{"compound": "YScAl2N4", "space_group": "P2/m, #10", "system": "-1% (001) biaxial strain", "method": "GW (G0W0 from PBE)", "calculated minimum direct band gap [eV]": 1.457}